According to HSE06 on r²SCAN geometries, bulk InAs (F-43m) in which 3.12% of the indium sites are occupied by mercury (impurity density 5.6×10²⁰ cm⁻³) (non-SOC calculation, ordered array of charge-neutral dopants, undoped r2SCAN+rVV10 cell parameters) (remark: not checked against measurements) has a number of free holes per dopant of 1 and a calculated band gap of the undoped host of 0.381 eV.
According to r2SCAN, GaAs (F-43m) with Hg on 3.12% of the Ga sites (6.9×10²⁰ cm⁻³) (periodic array of neutral dopants, at the undoped r2SCAN lattice, no spin-orbit coupling) (remark: not checked against measurements) has a number of free holes per dopant of 1.
At the HSE06 on r²SCAN+rVV10 geometries level, 2H-phase MoTe2 (P63/mmc) with 4.17% Ta-for-Mo substitution (dopant concentration 5.4×10²⁰ cm⁻³) (layered bulk, periodic dopants (q = 0), undoped r2SCAN+rVV10 cell, w/o SOC) (remark: not checked against measurements) shows a number of free holes per dopant of 1 and a calculated band gap of the undoped host of 1.180 eV.
According to r2SCAN, GaAlAs2 (P-4m2) containing 1.4×10²¹ Be atoms/cm³ in place of 12.5% of the Ga atoms (ordered alloy, neutral dopants in a periodic supercell, undoped r2SCAN lattice parameters, without SOC) (remark: not checked against measurements) has a number of free holes per dopant of 1.
At the r2SCAN level, bulk GaSb (F-43m) in which 3.12% of the gallium sites are occupied by cadmium (impurity density 5.5×10²⁰ cm⁻³) (non-SOC calculation, ordered array of charge-neutral dopants, undoped r2SCAN+rVV10 cell parameters) (remark: not checked against measurements) shows a number of free holes per dopant of 1.
At the r2SCAN level, BAs (F-43m) with Zn on 3.12% of the B sites (1.1×10²¹ cm⁻³) (periodic array of neutral dopants, at the undoped r2SCAN lattice, no spin-orbit coupling) (remark: not checked against measurements) shows a number of free holes per dopant of 1.
According to TASK on r²SCAN geometries, CdTe (F-43m) with N on 1.56% of the Te sites (2.3×10²⁰ cm⁻³) (periodic array of neutral dopants, at the undoped r2SCAN+rVV10 lattice, no spin-orbit coupling) (remark: not checked against measurements) has a number of free holes per dopant of 1.